DFT results

Task: estimate the r2SCAN+U+rVV10 result for rhombohedral CrF₃ in R-3.
Answer: me* (∥ ab) 4.2 m_0

Q: What does r2SCAN give for tetragonal RbLiTeO₄ in I-4?
A: The me* (∥ ab) is 0.77 m_0 and the electron m* (∥ c) is 0.65 m_0.